1. CsIBr2 (space group R-3m), (11-20) surface, 9.6 Å film: r2SCAN electron affinity 4.05 eV